Computed values

Formula & Space group & Case & Functional & Remark & Result \\
\hline
PdNiIn & P4/nmm & - & RPA@r2SCAN & - & E$_{form}$ -0.24 eV atom⁻¹ \\
B$_3$PAsSb & Cm, monoclinic & uniaxial strain ε = -1.6% along [100] & r2SCAN & without LO-TO splitting & highest Γ-point phonon frequency 784 cm^-1 \\